In3AsSb2 (Imm2, orthorhombic) was studied in PBE, where its softest optical mode frequency at q = 0 (negative if unstable) equals 40.54 cm⁻¹.
MgSnO2 (P4mm, tetragonal) was studied in rev-vdW-DF2, where its average volume per atom equals 18.0 Å³/atom.